Simulation summary

With r2SCAN+rVV10, we obtain for a free-standing (111) slab of polar orthorhombic (Pca21) Hf$_{0.5}$Zr$_{0.5}$O$_2$ with 5 cation layers (-1.5% in-plane biaxial strain, no adsorbates, polar axis along [001], Hf and Zr on alternating planes) (remark: not checked against measurements; includes the effect of the field from its faces' net charge) a surface excess stress per side of the slab, parallel to the 7.04 Å cell axis (negative if compressive) of 3.25 N/m, an excess stress per surface transverse to the 7.04 Å cell edge (positive values tensile) of 4.17 N/m and an absolute off-diagonal in-plane component of the excess stress tensor per face, with one axis along the 7.04 Å cell edge of 0.43 N/m.